DFT results

ullmannite-type IrSbSe, Ir-193 Mossbauer data; DFT-r2SCAN; quadrupole splitting (QS) at the Ir site: -0.90 mm/s; main component Vzz of the EFG tensor at Ir: -5.83 ×10²¹ V/m²; η of the EFG at Ir: 0.00
Ca2Ir3Zn (#166), Ir-193 Mossbauer data; DFT-r2SCAN; quadrupole splitting (QS) at the Ir site: -4.23 mm/s; main component Vzz of the EFG tensor at Ir: -25.9 ×10²¹ V/m²; η of the EFG at Ir: 0.60
Cu6AuAl2 (P-1), 197Au Mössbauer spectrum; DFT-r2SCAN; quadrupole splitting (QS) at the Au site: 0.97 mm/s; main component Vzz of the EFG tensor at Au: 8.08 ×10²¹ V/m²; η of the EFG at Au: 0.89
RuIrS4 (#14), Ir-193 Mossbauer data; DFT-r2SCAN; quadrupole splitting (QS) at the Ir site: 0.89 mm/s; main component Vzz of the EFG tensor at Ir: 5.54 ×10²¹ V/m²; η of the EFG at Ir: 0.54
Sr2Ni3IrGe4 (#115), Ir-193 Mossbauer data; DFT-r2SCAN; quadrupole splitting (QS) at the Ir site: -0.10 mm/s; main component Vzz of the EFG tensor at Ir: -0.63 ×10²¹ V/m²; η of the EFG at Ir: 0.00
IrBi4 (#88), Ir-193 Mossbauer data; r2SCAN+rVV10; quadrupole splitting (QS) at the Ir site: 0.08 mm/s; main component Vzz of the EFG tensor at Ir: 0.49 ×10²¹ V/m²; η of the EFG at Ir: 0.00
La3AgAu2 (P4/mmm), 197Au Mössbauer spectrum; DFT-r2SCAN; quadrupole splitting (QS) at the Au site: -0.15 mm/s; main component Vzz of the EFG tensor at Au: -1.40 ×10²¹ V/m²; η of the EFG at Au: 0.00
Rh4AuGa3 (#123), Au-197 Mossbauer data; DFT-r2SCAN; quadrupole splitting (QS) at the Au site: -0.09 mm/s; main component Vzz of the EFG tensor at Au: -0.88 ×10²¹ V/m²; η of the EFG at Au: 0.00
LaIr (#194), Ir-193 Mossbauer data; DFT-r2SCAN; quadrupole splitting (QS) at the Ir site: -6.85 mm/s; main component Vzz of the EFG tensor at Ir: -44.4 ×10²¹ V/m²; η of the EFG at Ir: 0.00
Ag7Au2Al2 (#12), Au-197 Mossbauer data; DFT-r2SCAN; quadrupole splitting (QS) at the Au site: -1.91 mm/s; main component Vzz of the EFG tensor at Au: -17.3 ×10²¹ V/m²; η of the EFG at Au: 0.51
Ca2NiIrSn2 (#72), Ir-193 Mossbauer data; DFT-r2SCAN; quadrupole splitting (QS) at the Ir site: -0.14 mm/s; main component Vzz of the EFG tensor at Ir: -0.93 ×10²¹ V/m²; η of the EFG at Ir: 0.01
Y2AuZn3Al4 (P-4m2), 197Au Mössbauer spectrum; DFT-r2SCAN; quadrupole splitting (QS) at the Au site: -1.37 mm/s; main component Vzz of the EFG tensor at Au: -12.9 ×10²¹ V/m²; η of the EFG at Au: 0.00
Sc4IrPt3 (#47), Ir-193 Mossbauer data; DFT-r2SCAN; quadrupole splitting (QS) at the Ir site: -1.01 mm/s; main component Vzz of the EFG tensor at Ir: -6.33 ×10²¹ V/m²; η of the EFG at Ir: 0.45
Ti2MnIr2AuAl2 (#115), Au-197 Mossbauer data; DFT-r2SCAN; quadrupole splitting (QS) at the Au site: 0.45 mm/s; main component Vzz of the EFG tensor at Au: 4.26 ×10²¹ V/m²; η of the EFG at Au: 0.00
LaRhPdAu (#47), Au-197 Mossbauer data; DFT-r2SCAN; quadrupole splitting (QS) at the Au site: -2.23 mm/s; main component Vzz of the EFG tensor at Au: -20.9 ×10²¹ V/m²; η of the EFG at Au: 0.13
Rb3AuBr6 (#71), Au-197 Mossbauer data; r2SCAN+rVV10; quadrupole splitting (QS) at the Au site: 1.32 mm/s; main component Vzz of the EFG tensor at Au: 12.5 ×10²¹ V/m²; η of the EFG at Au: 0.02
Ag4AuTe5 (#87), Au-197 Mossbauer data; r2SCAN+rVV10; quadrupole splitting (QS) at the Au site: 0.63 mm/s; main component Vzz of the EFG tensor at Au: 5.97 ×10²¹ V/m²; η of the EFG at Au: 0.00
Cs3AuTe (#11), Au-197 Mossbauer data; r2SCAN+rVV10; quadrupole splitting (QS) at the Au site: -2.87 mm/s; main component Vzz of the EFG tensor at Au: -25.2 ×10²¹ V/m²; η of the EFG at Au: 0.67
Mg2Ni3Ir (#166), Ir-193 Mossbauer data; DFT-r2SCAN; quadrupole splitting (QS) at the Ir site: -2.74 mm/s; main component Vzz of the EFG tensor at Ir: -17.8 ×10²¹ V/m²; η of the EFG at Ir: 0.00
Hf6IrIn2 (#189), Ir-193 Mossbauer data; DFT-r2SCAN; quadrupole splitting (QS) at the Ir site: 7.98 mm/s; main component Vzz of the EFG tensor at Ir: 51.7 ×10²¹ V/m²; η of the EFG at Ir: 0.00
AuSn5P4 (#139), Au-197 Mossbauer data; DFT-r2SCAN; quadrupole splitting (QS) at the Au site: 0.08 mm/s; main component Vzz of the EFG tensor at Au: 0.76 ×10²¹ V/m²; η of the EFG at Au: 0.00
La8AuIn2 (#12), Au-197 Mossbauer data; DFT-r2SCAN; quadrupole splitting (QS) at the Au site: 1.25 mm/s; main component Vzz of the EFG tensor at Au: 11.5 ×10²¹ V/m²; η of the EFG at Au: 0.38
ScCoIr2Ga4 (#166), Ir-193 Mossbauer data; DFT-r2SCAN; quadrupole splitting (QS) at the Ir site: 0.19 mm/s; main component Vzz of the EFG tensor at Ir: 1.17 ×10²¹ V/m²; η of the EFG at Ir: 0.53
GeIrSe4 (#12), Ir-193 Mossbauer data; r2SCAN+rVV10; quadrupole splitting (QS) at the Ir site: -1.34 mm/s; main component Vzz of the EFG tensor at Ir: -8.64 ×10²¹ V/m²; η of the EFG at Ir: 0.20
Nb3Au (#65), Au-197 Mossbauer data; DFT-r2SCAN; quadrupole splitting (QS) at the Au site: -1.91 mm/s; main component Vzz of the EFG tensor at Au: -16.6 ×10²¹ V/m²; η of the EFG at Au: 0.74
PuNiIr (Imma), 193Ir Mössbauer spectrum; DFT-r2SCAN; quadrupole splitting (QS) at the Ir site: -3.96 mm/s; main component Vzz of the EFG tensor at Ir: -25.2 ×10²¹ V/m²; η of the EFG at Ir: 0.33
Cu5Au2Ga (#139), Au-197 Mossbauer data; DFT-r2SCAN; quadrupole splitting (QS) at the Au site: -0.03 mm/s
Au6Zn8In (R-3), 197Au Mössbauer spectrum; DFT-r2SCAN; quadrupole splitting (QS) at the Au site: -1.10 mm/s; main component Vzz of the EFG tensor at Au: -9.71 ×10²¹ V/m²; η of the EFG at Au: 0.64
La2IrGa3 (#8), Ir-193 Mossbauer data; DFT-r2SCAN; quadrupole splitting (QS) at the Ir site: -1.45 mm/s; main component Vzz of the EFG tensor at Ir: -9.15 ×10²¹ V/m²; η of the EFG at Ir: 0.38
Mn2Pd5Au (#55), Au-197 Mossbauer data; DFT-r2SCAN; quadrupole splitting (QS) at the Au site: -0.88 mm/s; main component Vzz of the EFG tensor at Au: -8.20 ×10²¹ V/m²; η of the EFG at Au: 0.20
CuAu2Zn (#139), Au-197 Mossbauer data; DFT-r2SCAN; quadrupole splitting (QS) at the Au site: -0.24 mm/s; main component Vzz of the EFG tensor at Au: -2.22 ×10²¹ V/m²; η of the EFG at Au: 0.00
Ni2AuGa (#123), Au-197 Mossbauer data; DFT-r2SCAN; quadrupole splitting (QS) at the Au site: -1.76 mm/s; main component Vzz of the EFG tensor at Au: -16.6 ×10²¹ V/m²; η of the EFG at Au: 0.00